{"formula": "zincblende GaAs", "sg": "F4̄3m", "case": "C–vacancy defect pair (CAs–VAs), charge -1, spin 1/2, about C1 symmetry, nucleus: As with 4 Ga at 2.44 to 2.51 Å, 2.48 Å from the atom with the most spin", "xc": "DD-PBE0 on HSE06 geometries", "remark": "this charge is never the stable one", "eQV_zz/h at the ⁷⁵As nucleus [MHz]": 38.9, "net unpaired spin inside the atomic Voronoi polyhedron [electrons]": 0.060}